DFT results

crystal & symmetry & case & theory & calculated minimum direct energy gap [eV] & observed \\
\hline
elemental silicon(311) slab & - & slab thickness 6.6 Å, H-passivated & GW (G0W0@r2SCAN) & 3.341 & bulk Si (Fd-3m): smallest direct gap = 3.4 eV (298 K, at Γ) \\
Cs2TiClBr5 & I4mm & (100) surface, 14.9 Å film & HSE & 2.800 & - \\